Computed values

- Pt3PdIn2 (P4/mmm): PET-MAD-S 1.6 (machine-learned potential) E_f -0.35 eV atom⁻¹
- Ti₃Ni (No. 139): DFT-LDA theoretical band-gap energy 0.00 eV
- Co₅Pd₂Ni₅ (No. 12), (010)-plane biaxial strain: -3%: r2SCAN meta-GGA unit-cell parameter a 10.21 angstrom, length of lattice vector b 3.757 angstrom, cell parameter along the c axis 7.764 angstrom, crystal density 9.954 g/cm^3, mean nearest-neighbor separation 2.376 angstrom, minimum first-shell coordination distance d_min of Ni 2.328 angstrom
- AuFeClBr₃ (No. 1): BLYP (remark: doubtful: it includes the strain energy of another functional's geometry) E_f -0.59 eV atom⁻¹